DFT results

According to PBE, the MgZnO2(1 1 0) surface (space group P4/mmm) (12.6 Å film) has a calculated E_g of 1.47 eV. Experiment gives Mg0.5Zn0.5O (alloy) a band gap of 4.5 eV (film).

At the PBE+D3(BJ) level, CsRbCl2 (space group P4/mmm) shows a calculated E_g of 4.84 eV.

According to HSE06, the (11-20) surface of RbSrCO3F (space group P-6m2) (5.3 Å film) has a calculated E_g of 4.96 eV.

At the LDA level, α-tin monoselenide (space group Pnma) shows a calculated E_g of 0.51 eV. When it is measured, the band gap is 0.9 eV (Pnma, indirect).